{"formula": "Al1 Ga5 P4 Sb2", "sg": "Cm", "xc": "PET-MAD-S 1.6 (machine-learned potential)", "cell volume per atom [Å³/atom]": 23}
{"formula": "As4 Cd1 Ge1 In2 (100) surface", "sg": "I-42m", "case": "slab thickness = 15.1 Å", "xc": "HSE06", "theoretical bandgap energy [eV]": 0.0}
{"formula": "CdHgZn2Te4", "sg": "Cm", "case": "(010) surface, 11.1 Å film", "xc": "r2SCAN", "E_surf [J m-2]": 0.2}
{"formula": "L21 TaCo2Al", "case": "vanadium substitutional on Ta, 1 out of 8", "xc": "PBEsol+DMFT", "maximum long-time d-shell magnetic moment in the paramagnetic phase [Bohr magnetons]": 0.540, "maximum instantaneous local moment of a d shell [Bohr magnetons]": 1.852}
{"formula": "InGaZnO4", "sg": "R3m", "case": "Si substituting for O (next to 3 Ga), 1 in 28", "xc": "MACE-MPA-0 (machine-learned potential)", "energy of substitution [eV]": 6.1}
{"formula": "Sc3HfSn2C2", "sg": "P3m1", "case": "neutral C vacancy (next to 3 Hf and 3 Sc), 32-atom cell, from the pure elements", "xc": "HSE06", "remark": "doubtful: it includes the strain energy of another functional's geometry", "formation energy E_f [eV]": 3.0}
{"formula": "Li2 O4 Rb2 Th1", "sg": "C2/m", "case": "Ta substitutional on Th (Ta_Th), 25% Ta doping", "xc": "DSH", "highest spin moment of any atom [Bohr magnetons]": 0.313}
{"formula": "Fe2 Li1 N3 Sr2", "sg": "C2/c", "case": "neutral antisite Fe on the Sr sublattice (Fe_Sr), 32 atoms/cell", "xc": "r2SCAN", "density of electronic states g(E) within roughly 0.4 eV on either side of the Fermi level [states/eV per atom]": 0.149, "spin polarization near EF [%]": -20.84, "net μ_spin per cell [Bohr magnetons]": 3.979, "highest spin moment of any atom [Bohr magnetons]": 3.048}
{"formula": "RhAsTe", "sg": "P21/c", "case": "(010) surface, 6.2 Å film", "xc": "HSE06", "theoretical bandgap energy [eV]": 0.5}
{"formula": "C2 I1 K1 N2", "sg": "C2/m", "xc": "r2SCAN", "cell volume per atom [Å³/atom]": 25}
{"formula": "Cd2 S3 Zn1 (10-10) surface", "sg": "P6_3mc", "case": "slab thickness = 6.9 Å", "xc": "PBEsol", "theoretical bandgap energy [eV]": 1.7}
{"formula": "Ag9 La1 Zn3", "sg": "P-1", "case": "Mg substitutional on Ag (Mg_Ag) (10-fold site), 1 out of 18", "xc": "r2SCAN", "lattice parameter a [Å]": 5.281, "unit-cell edge length b [Å]": 7.113, "c-axis lattice parameter [Å]": 7.161, "mean dopant–neighbour distance over the 10 closest atoms [Å]": 2.789, "volume change per atom [%]": 0.205}
{"formula": "LaRu2B2", "sg": "Fddd", "case": "(010) surface, 6.8 Å film", "xc": "HSE03", "density of electronic states g(E) within roughly 0.2 eV on either side of the Fermi level [states/eV per atom]": 0.546}
{"formula": "C4 Cd1 Hg1 N4 Se4", "sg": "P1", "xc": "HSE06", "theoretical largest eigenvalue gap in the neighborhood of the Fermi level [eV]": 3.282, "theoretical E_LUMO − E_HOMO [eV]": 3.282}
{"formula": "Ge1 Nb1 Ta1", "sg": "Pnma", "case": "In substitutional on Ge (In_Ge), 1 out of 8", "xc": "optB88-vdW", "density of electronic states g(E) within roughly 0.4 eV on either side of the Fermi level [states/eV per atom]": 0.398}
{"formula": "Ca1 Ge1 O8 P2", "sg": "C2/c", "case": "neutral missing Ca atom (v_Ca), 48 atoms/cell", "xc": "PBEsol", "remark": "doubtful: the cell isn't fully relaxed", "net μ_spin per cell [Bohr magnetons]": 1.348, "highest spin moment of any atom [Bohr magnetons]": 0.174}
{"formula": "Co1 Ni7", "sg": "P-6m2", "case": "Cu substitutional on Ni (Cu_Ni) (site 1 of 3), 1 out of 21", "xc": "HSE06", "remark": "doubtful: it includes the strain energy of another functional's geometry", "energy of substitution [eV]": -1.7}
{"formula": "2H-NbS2", "case": "Gd substitutional on Nb (Gd_Nb), 1 out of 8", "xc": "MS-B86bl", "density of electronic states g(E) within roughly 0.4 eV on either side of the Fermi level [states/eV per atom]": 0.454, "spin polarization near EF [%]": 11.36, "highest spin moment of any atom [Bohr magnetons]": 6.835}
{"formula": "C2 Sb1 Sc3", "sg": "P6_3/mmc", "case": "Hf substitutional on Sc (Hf_Sc) (3-fold site), 1 out of 18", "xc": "PBEsol", "remark": "doubtful: the cells may differ in a second way, such as a distortion that only some of them made, so their differences needn't come from the stated change", "density of electronic states g(E) within roughly 0.4 eV on either side of the Fermi level [states/eV per atom]": 0.445}
{"formula": "O1 Ti3 Zn2", "sg": "P4_132", "case": "Cu substitutional on Zn (Cu_Zn), 1 out of 8", "xc": "r2SCAN", "density of electronic states g(E) within roughly 0.4 eV on either side of the Fermi level [states/eV per atom]": 0.829}
{"formula": "Bi2 Pt3 Se2", "sg": "I2_13", "case": "Sn substitutional on Pt (Sn_Pt), 1 out of 12", "xc": "r2SCAN", "lattice parameter a [Å]": 8.693, "mean dopant–neighbour distance over the 2 closest atoms [Å]": 2.768, "volume change per atom [%]": 3.005}
{"formula": "Ca1 Ni2 Pd1", "sg": "R-3m", "case": "neutral missing Ca atom (v_Ca) (6-fold site), 36 atoms/cell", "xc": "PBEsol", "density of electronic states g(E) within roughly 0.4 eV on either side of the Fermi level [states/eV per atom]": 1.089, "spin polarization near EF [%]": -24.23, "net μ_spin per cell [Bohr magnetons]": 6.339, "highest spin moment of any atom [Bohr magnetons]": 0.374}
{"formula": "MnCo2Ge", "sg": "Fm-3m", "case": "Ag substituting for Mn, 1 in 8", "xc": "r2SCAN", "remark": "doubtful: the cells may be in different spin or electronic states, so their differences needn't come from the stated change", "energy of substitution [eV]": 2.7}
{"formula": "Al8 Ga1 In1 N10", "sg": "P4/m", "xc": "HSE06", "heat of formation [eV/atom]": -1.0}